Computed values

With r2SCAN-L, we obtain for SrTiNiAs2 (I-4m2) a formation energy of -0.9 eV per atom.

With PET-OMAD-S (machine-learned potential), we obtain for Y3ScS4 (Pm-3m) a formation energy of -2.1 eV per atom.

With PBEsol, we obtain for YTa2Si2C (P4/mmm) a formation energy of -0.6 eV per atom.

Calculations on AgAsCO (P21/m) with LDA yield a formation energy of 0.0 eV per atom.

Calculations on Y2Se2Te (P-3m1) with MACE-MPA-0 (machine-learned potential) yield a formation energy of -1.7 eV per atom.

With rSCAN, we obtain for HfIrAg2 (P4/mmm) a formation energy of -0.2 eV per atom.

With PBEsol, we obtain for BaSrTa2N2O4 (I4mm) a formation energy of -2.4 eV per atom.

Calculations on Cr2MoSi (Ama2) with MACE-MPA-0 (machine-learned potential) yield a formation energy of -0.3 eV per atom.